* clean AlAs(110), reaction NH3(g) → NH2* + H* (dissociative adsorption; NH2 goes to the Al atom and H to the As atom) at two bonded surface atoms (bare Al and bare As), 1.36 nm² cell: r²SCAN+rVV10 (remark: charges from the smooth valence density) summed Bader charge of the atoms from the gas phase at the TS -0.70 e, Σq_Bader over the gas-derived atoms, products adsorbed -1.15 e
* otherwise H-covered 4H-SiC(11-20), reaction AlCl3(g) → AlCl2* + Cl* (dissociative adsorption; AlCl2 goes to the C atom and Cl to the Si atom) at two bonded surface atoms (bare Si and bare C), 1.07 nm² cell: r²SCAN+rVV10 (remark: the saddle covers only a later part of the step; charges from the smooth valence density) summed Bader charge of the atoms from the gas phase at the TS -0.05 e
* fluorinated (010) surface of β-Ga<sub>2</sub>O<sub>3</sub>, with terminal and bridging F at 2.9 and 8.7 nm⁻² respectively, etch step *GaF3 + HCl(g) → *GaF3-Cl + H (on 1 O), where Cl is shared with Ga (HCl splitting its H-Cl bond), 1.37 nm² surface cell: r²SCAN+rVV10 (remark: the surface is metastable, as it has a lower form; charges from the smooth valence density) sum of the Bader charges of the atoms from the gas phase at the TS 0.00 e
* clean mixed-dimer GaP(001)-2×4, reaction PH2C(CH3)3(g) → PHC(CH3)3* + H* (dissociative adsorption; PHC(CH3)3 goes to the Ga atom and H to the P atom) at the two atoms of one dimer (bare Ga and bare P), 2.36 nm² supercell: r²SCAN+rVV10 (remark: charges from the smooth valence density) summed Bader charge of the atoms from the gas phase at the TS -0.05 e, Σq_Bader over the gas-derived atoms, products adsorbed -0.71 e
* α-SiO<sub>2</sub> (cristobalite) (101) functionalized with 4.9 NH<sub>2</sub> groups per nm², etch step (*O)3SiF + HF(g) → (*O)2SiF2 + *OH (HF breaking the Si-O back bond, with a neighbouring group of the surface as the proton's relay), 1.63 nm² surface cell: r²SCAN+rVV10 (remark: the surface is metastable, as it has a lower form; charges from the smooth valence density) Bader charge summed over all atoms from the incoming gas in the adsorbed-product configuration -0.36 e
* pristine AlN(10-10), etch step CF4(g) → CF2 (on 1 N) + 2 F (each on 1 Al), with the surface's Al-N formed, and Al-N parted (CF4 breaking its C-F bond), 0.93 nm² surface cell: r²SCAN+rVV10 (remark: crowded by its periodic images; charges from the smooth valence density) sum of the Bader charges of the atoms from the gas phase at the TS -0.54 e, Bader charge summed over all atoms from the incoming gas in the adsorbed-product configuration -0.75 e